Computed values

OH-terminated α-cristobalite SiO2(101) bearing 4.9 single Si–OH groups per square nanometer, Si atom (in C2H7NSi; bonded to H and N, and to O of the surface) of the adsorbed product of the step O-SiH(NMe2)2* + H → O-SiH(NMe2)* + HNMe2 (earlier: SiH(NMe2)3 binds at O-H and loses NMe2 as HNMe2), surface coverage 0.61 nm⁻² by r2SCAN on r2SCAN+rVV10 geometries (remark: the product may have lower forms) -> Bader effective charge of silicon in the ground state 2.22 e, final-state partial charge on Si from Bader analysis, including the charge of the core hole 2.17 e, on-site spin magnetic moment μs of Si (ground state, no core hole) 0.29 μ_B, on-site spin magnetic moment μs of Si (XPS final state, with core hole) 0.36 μ_B, screening electrons gained by the adsorbate with the core hole (Bader count, which overstates charge transfer) 0.30
Si(100)-(2×1), with one OH and one H on each dimer, and every OH on the same side of the row, surface Si atom (bonded to H and 2 Si, and to F of the adsorbate; 1.5 Å below the adsorbate-free surface's top heavy atom) beside reacted F2 (split into 2 × F (on Si)), coverage 0.85 per nm² by r2SCAN on r2SCAN+rVV10 geometries (remark: other products may be lower) -> Bader effective charge of silicon in the ground state 1.39 e, final-state partial charge on Si from Bader analysis, including the charge of the core hole 0.52 e
amorphous Si3N4 with 4.3 NH2 and 4.3 NH per nm², surface Si atom (bonded to 4 N; 3.6 Å below the adsorbate-free surface's top heavy atom) beside intact adsorbed Hf(NMe2)4, coverage 0.86 per nm² by r2SCAN on r2SCAN+rVV10 geometries (remark: one small patch, and a learned potential made the glass; the surface is metastable, as it has a lower form; a bond of the surface opens) -> Bader effective charge of silicon in the ground state 3.06 e, final-state partial charge on Si from Bader analysis, including the charge of the core hole 2.98 e
4H-SiC, complex of the H interstitial and the C vacancy (H_i–V_C), 4H polytype, charge +1, on the C site with 4 Si at 1.89 Å, atom: Si with 1 H at 1.73 Å and 3 C at 1.84 to 1.88 Å, 1.7 Å from the defect by r2SCAN -> ground-state partial charge on silicon from Bader analysis 2.56 e, shift in the QTAIM atomic charge of Si from its value in the defect-free crystal -0.17 e